[ωB97M-V//r²SCAN+rVV10] amorphous HfO2 with 6.7×10¹⁴ OH/cm², reaction O-H* + SiMe2(nOct)(NMe2) → O-SiMe2(nOct)* + HNMe2 (SiMe2(nOct)(NMe2) = (dimethylamino)dimethyl(octyl)silane), surface cell area 2.39 nm² (remark: r2SCAN+rVV10 missed its lab check on barriers; a lower path may exist; includes a rearrangement of the surface; one patch of a glass that a learned potential made): E_a from the adsorbed state = 1.51 eV
[rev-vdW-DF2//r²SCAN+rVV10] bare TiN(100) surface, reaction [C2H5O]* + Ru(chd)(CO)3 → [C2H5O]Ru(chd)(CO)2* + CO (Ru(chd)(CO)3 = tricarbonyl(1,3-cyclohexadiene)ruthenium) at a full inhibitor layer of ethanol (bound by EtOH → C2H5O* + ½ H2; 6.7 per nm²), surface cell area 1.78 nm² (remark: not checked against measurements; from a constrained structure, not a true saddle; its electronic state is in doubt): E_a from the adsorbed state = 5.96 eV